Simulation summary

Formula; Symmetry; Method; Remark; Result
orthorhombic Ag13Au3; Amm2, #38; r2SCAN; -; bulk modulus K 111 GPa
triclinic Na4Ni5O10; P-1, #2; r2SCAN+U; the magnetic order is undecided; magnetization M 0.00 Bohr magnetons per atom